In3AsSb2 in Cm, Imm2 order by SevenNet-l3i5 (machine-learned potential) => V/N 34 Å³ per atom